Calculated properties

formula	symmetry	theory	result
zincochromite (zinc chromite)	-	r²SCAN+U	free path beyond which half of the heat is carried at 300 K by the Boltzmann equation in r2SCAN+U 249.6 nm; share of the heat-carrying phonons' scattering that is by four-phonon collisions at 300 K by the Boltzmann equation in r2SCAN+U 4.4 %; rise in the lattice thermal conductivity in r2SCAN+U at 300 K with one isotope of each element 3.16 %
V2SiO4	Fd-3m	r²SCAN+U	free path beyond which half of the heat is carried at 300 K by the Boltzmann equation in r2SCAN+U 89.6 nm; share of the heat-carrying phonons' scattering that is by four-phonon collisions at 300 K by the Boltzmann equation in r2SCAN+U 3.7 %
orthorhombic trinickel bis(arsenate)	-	r²SCAN+U	free path beyond which half of the heat is carried at 300 K by the Boltzmann equation in r2SCAN+U 80.4 nm; share of the heat-carrying phonons' scattering that is by four-phonon collisions at 300 K by the Boltzmann equation in r2SCAN+U 3.0 %
manganese(II) orthogermanate	No. 62	r²SCAN+U	free path beyond which half of the heat is carried at 300 K by the Boltzmann equation in r2SCAN+U 25.6 nm; share of the heat-carrying phonons' scattering that is by four-phonon collisions at 300 K by the Boltzmann equation in r2SCAN+U 10.0 %